First-principles data

A neutral Fe-on-In antisite (Fe_In) in tetragonal In2FeO4 [No. 141] (cell size N_atoms = 28) was studied in DFT-r2SCAN, where its mean outward shift of the defect site's first shell of neighbours equals -0.035 Å and its largest shift of a host atom equals 0.085 Å.
A neutral Co-on-Pd antisite (Co_Pd) in CoPdO2 delafossite (cell size N_atoms = 28) was studied in DFT-r2SCAN, where its mean outward shift of the defect site's first shell of neighbours equals -0.065 Å and its largest shift of a host atom equals 0.065 Å.
Within DFT-HSE06, a neutral Al monovacancy (V_Al) (site 1 of 3) in monoclinic Al6PAs5 [No. 5] (cell size N_atoms = 48) is found to have a mean outward shift of the defect site's first shell of neighbours of -0.015 Å and a largest shift of a host atom of 0.138 Å.
Within DFT-r2SCAN, a neutral Mn-on-Nb antisite in Nb6MnRh [Pm-3] (32-atom cell) is found to have a mean outward shift of the defect site's first shell of neighbours of -0.020 Å and a largest shift of a host atom of 0.044 Å.
Within DFT-r2SCAN, a neutral C monovacancy (V_C) (next to 6 Ta) in tetragonal Ta3Zr2C5 [No. 139] (cell size N_atoms = 50) is found to have a mean outward shift of the defect site's first shell of neighbours of 0.123 Å and a largest shift of a host atom of 0.157 Å.
Within DFT-r2SCAN, a neutral Br-on-Hg antisite (Br_Hg) in monoclinic Pb2HgBr4 [No. 12] (cell size N_atoms = 35) is found to have a mean outward shift of the defect site's first shell of neighbours of -0.095 Å and a largest shift of a host atom of 0.498 Å.
A neutral Mo monovacancy (V_Mo) in cubic CuIrMo6 [No. 200] (cell size N_atoms = 32) was studied in DFT-r2SCAN, where its mean outward shift of the defect site's first shell of neighbours equals -0.040 Å and its largest shift of a host atom equals 0.143 Å.
A neutral Mo monovacancy (V_Mo) in tetragonal Mo2LaRbO8 [No. 126] (cell size N_atoms = 24) was studied in DFT-HSE06, where its mean outward shift of the defect site's first shell of neighbours equals -0.335 Å and its largest shift of a host atom equals 0.912 Å.
Within DFT-r2SCAN, a neutral Pt-on-Zn antisite (Pt_Zn) in trigonal Zn3Cu2PtHf3 [No. 157] (cell size N_atoms = 27) is found to have a mean outward shift of the defect site's first shell of neighbours of 0.139 Å and a largest shift of a host atom of 0.172 Å.
A neutral Ga-on-Mo antisite (Ga_Mo) (site 3 of 3) in trigonal Ga2Mo3TiC2 [No. 156] (cell size N_atoms = 32) was studied in DFT-r2SCAN, where its mean outward shift of the defect site's first shell of neighbours equals 0.012 Å and its largest shift of a host atom equals 0.059 Å.
Within DFT-r2SCAN, a neutral Cu-on-Zr antisite (Cu_Zr) in cubic CuNi4Zr [No. 216] (cell size N_atoms = 24) is found to have a mean outward shift of the defect site's first shell of neighbours of -0.037 Å and a largest shift of a host atom of 0.083 Å.
Within DFT-r2SCAN, a neutral Sc vacancy in ScZrSi [P4/nmm] (24-atom cell) is found to have a mean outward shift of the defect site's first shell of neighbours of 0.097 Å and a largest shift of a host atom of 0.099 Å.